We ran DFT-r2SCAN on antiperovskite InNNi3(211) surface (spin polarization neglected) and found that its surface energy γ is 1.50 J m⁻². We ran DFT-r2SCAN on the (11-1) surface plane of magnesium titanium oxide (Mg5Ti13O30) (Pm, monoclinic) and found that its surface energy γ is 1.17 J m⁻².